{"formula": "orthorhombic HfNbS", "sg": "Pnma, #62", "xc": "DFT (r2SCAN)", "density [g/cc]": 10.11, "energy relative to the most stable decomposition products [meV/atom]": 220, "cohesion energy [eV per atom]": 6.16, "density of states at the Fermi level [per eV per atom]": 0.49}
{"formula": "scandium tantalate (110)/yttrium dititanate (110) junction", "xc": "r2SCAN+rVV10 with HSE06 band edges", "valence-band edge of ScTaO4 above that of Y2Ti2O7 [eV]": 0.102, "conduction-band edge of ScTaO4 above that of Y2Ti2O7 [eV]": 1.39}
{"formula": "two-layer ZrTe slab", "xc": "r2SCAN+rVV10", "remark": "this method failed a lab check: work of separation", "W_sep [J/m^2]": 0.489}
{"formula": "thulium (0001) on top of cesium hexafluorogermanate (111)", "xc": "r2SCAN+rVV10", "d_min (film–substrate) [angstrom]": 2.50, "interface dipole barrier [eV]": 2.30}
{"formula": "film of scandium on CdZnTe2 (001)", "xc": "r2SCAN with HSE06 band edges", "remark": "this method failed a lab check: a barrier's change between two contacts on one III–V crystal; this method failed a lab check: a barrier's change between two nitrides or other such compounds on Si or Ge", "n-SBH [eV]": 0.211, "p-SBH [eV]": 1.27}
{"formula": "indium fluoride (01-12)/molybdenum diselenide (0001) junction", "xc": "r2SCAN+rVV10 with HSE06 band edges", "valence-band edge of InF3 above that of MoSe2 [eV]": -5.17, "conduction-band edge of InF3 above that of MoSe2 [eV]": -0.129}
{"formula": "Fm-3m SrF2(111) on P-421m BaS3(101)", "xc": "r2SCAN+rVV10 with HSE06 band edges", "valence-band edge of SrF2 above that of BaS3 [eV]": -4.67, "conduction-band edge of SrF2 above that of BaS3 [eV]": 1.95}
{"formula": "indium arsenide/In0.125Al0.875As0.4375Sb0.5625 on InP(001)", "xc": "HSE06 + SOC", "conduction-band edge of In0.125Al0.875As0.4375Sb0.5625 above that of InAs [eV]": 1.10, "valence-band edge of InAs above that of In0.125Al0.875As0.4375Sb0.5625 [eV]": -0.0205, "calculated bandgap of InAs [eV]": 0.319, "calculated bandgap of In0.125Al0.875As0.4375Sb0.5625 [eV]": 1.40}
{"formula": "MgIn2GeN4", "sg": "I-42m", "xc": "DFT (r2SCAN)", "magnetic moment [μB/atom]": 0.00}
{"formula": "hexagonal LiC9", "sg": "P6/mmm, #191", "xc": "DFT (r2SCAN)", "−ΔE for reaction with Mg(s) [eV per Mg atom]": 0.00, "mass of Mg taken up in step 1 relative to initial sample mass [%]": 0.0}
{"formula": "trigonal Ti3Hg3B4", "sg": "P-3m1, #164", "xc": "DFT (r2SCAN)", "density [g/cc]": 9.93, "energy relative to the most stable decomposition products [meV/atom]": 31, "cohesion energy [eV per atom]": 4.68, "density of states at the Fermi level [per eV per atom]": 0.27}
{"formula": "cubic cadmium selenide (110)/cubic copper(I) iodide (110) junction", "xc": "r2SCAN+rVV10 with HSE06 band edges", "valence-band edge of CdSe above that of CuI [eV]": -0.621, "conduction-band edge of CdSe above that of CuI [eV]": -1.79}
{"formula": "potassium niobate/Ba0.5Pb0.5ZrO3 on Sr0.5Pb0.5Hf0.5Sn0.5O3(001)", "xc": "a dielectric-dependent hybrid + SOC", "remark": "this method failed a lab check: barrier for electrons", "conduction-band edge of Ba0.5Pb0.5ZrO3 above that of KNbO3 [eV]": 1.81}
{"formula": "Pca21 HfO2(100) on Pca21 ZrO2(100)", "xc": "r2SCAN+rVV10", "ideal work of separation [J/m^2]": 3.75, "d_min (film–substrate) [angstrom]": 2.13, "interface dipole barrier [eV]": 0.175}
{"formula": "zinc germanium phosphide (110)/Cu2SiS3 (010) junction", "xc": "r2SCAN+rVV10 with HSE06 band edges", "valence-band edge of ZnGeP2 above that of Cu2SiS3 [eV]": 0.0780, "conduction-band edge of ZnGeP2 above that of Cu2SiS3 [eV]": -0.561}
{"formula": "hexagonal zinc sulfide (10-10) with a molybdenum diboride (10-14) overlayer", "xc": "r2SCAN+rVV10 with HSE06 band edges", "remark": "this method failed a lab check: a barrier's change between two metals on one substrate", "n-SBH [eV]": 1.51, "p-SBH [eV]": 1.93}
{"formula": "rhenium (0001) on top of rutile-type germanium dioxide (110)", "xc": "r2SCAN+rVV10", "remark": "this method failed a lab check: a work of adhesion's change between two substrates", "ideal work of separation [J/m^2]": 1.51, "work of adhesion (limited to the metal's work of cohesion) [J/m^2]": 1.51, "contact angle (CA) [°]": 122}
{"formula": "cubic zinc sulfide (110) on top of boron phosphide (110)", "xc": "r2SCAN+rVV10", "ideal work of separation [J/m^2]": 1.03, "d_min (film–substrate) [angstrom]": 1.94, "interface dipole barrier [eV]": -1.08}
{"formula": "titanium (0001) on top of cubic copper(I) iodide (111)B, coincidence cell 3", "xc": "r2SCAN+rVV10", "d_min (film–substrate) [angstrom]": 2.54, "interface dipole barrier [eV]": -0.112}
{"formula": "tantalum hemicarbide (01-11) on top of barium stannate (100)", "xc": "r2SCAN+rVV10", "d_min (film–substrate) [angstrom]": 1.97, "interface dipole barrier [eV]": 1.25}
{"formula": "Fm-3m SrCl2(111) on P-3m1 BaMg2Sb2(0001)", "xc": "r2SCAN+rVV10 with HSE06 band edges", "valence-band edge of SrCl2 above that of BaMg2Sb2 [eV]": -4.08, "conduction-band edge of SrCl2 above that of BaMg2Sb2 [eV]": 1.41}
{"formula": "hafnium trisulfide (001) on top of rubidium hydride (110)", "xc": "r2SCAN+rVV10", "ideal work of separation [J/m^2]": 0.235, "d_min (film–substrate) [angstrom]": 3.29, "interface dipole barrier [eV]": 1.29}
{"formula": "tungsten carbide (10-10) on top of Ti3InN (100)", "xc": "r2SCAN+rVV10", "ideal work of separation [J/m^2]": 5.27, "d_min (film–substrate) [angstrom]": 2.18, "work function difference (WC minus Ti3InN) [eV]": 1.68}
{"formula": "film of indium on SiGe (001)", "xc": "DFT (r2SCAN)", "interfacial energy σ [J/m^2]": 0.500}
{"formula": "Pnma GeS(100) on P63/mmc MoTe2(0001)", "xc": "r2SCAN+rVV10 with HSE06 band edges", "valence-band edge of GeS above that of MoTe2 [eV]": -0.0108, "conduction-band edge of GeS above that of MoTe2 [eV]": 0.469}
{"formula": "indium phosphide (110)/platinum(II) sulfide (101) junction", "xc": "r2SCAN+rVV10 with HSE06 band edges", "valence-band edge of InP above that of PtS [eV]": -0.0795, "conduction-band edge of InP above that of PtS [eV]": -0.264}
{"formula": "Cmcm InI(010) on Pca21 HfO2(110)", "xc": "r2SCAN+rVV10", "ideal work of separation [J/m^2]": 0.787, "d_min (film–substrate) [angstrom]": 2.35, "interface dipole barrier [eV]": 0.696}
{"formula": "monoclinic Ca2HfGeO6", "sg": "P21/c, #14", "case": "temperature: 300, carriers: electrons, doping: 19", "xc": "DFT (r2SCAN)", "electron drift mobility along the second-best axis at room temperature from AMSET [cm²/Vs]": 50, "Fröhlich scattering fraction for electrons in the impurity-free crystal at room temperature [%]": 96, "inverse electron lifetime due to polar phonons in the impurity-free crystal at room temperature [per ps]": 45.5, "AMSET-calculated mobility at room temperature for an electron concentration of 10¹⁹ cm⁻³ [cm²/Vs]": 63, "electrical conductivity σ calculated with AMSET for 10¹⁹ cm⁻³ electron doping at room temperature [S/cm]": 101, "maximum n-type power factor along the best axis at room temperature (AMSET) [μW/(cm K²)]": 17.1}
{"formula": "1T-TaSe2–monolayer α-In2Se3 (tetrahedral indium down) interface", "xc": "r2SCAN+rVV10 with HSE06 band edges", "remark": "this method failed a lab check: a barrier's change between two contacts, against spectra", "n-SBH [eV]": 0.790, "p-SBH [eV]": 0.748}
{"formula": "lanthanum fluoride selenide (10-10)/antimony selenide (100) junction", "xc": "r2SCAN+rVV10 with HSE06 band edges", "valence-band edge of LaSeF above that of Sb2Se3 [eV]": 0.137, "conduction-band edge of LaSeF above that of Sb2Se3 [eV]": 1.24}
{"formula": "Fm-3m NaCl(110) on R-3m Ba3As2O8(0001), fit 4", "xc": "r2SCAN+rVV10 with HSE06 band edges", "valence-band edge of NaCl above that of Ba3As2O8 [eV]": 0.117, "conduction-band edge of NaCl above that of Ba3As2O8 [eV]": 0.533}
{"formula": "dysprosium dihydride (111) on top of rhombohedral alumina (0001)", "xc": "r2SCAN+rVV10", "d_min (film–substrate) [angstrom]": 1.75, "interface dipole barrier [eV]": 0.0505}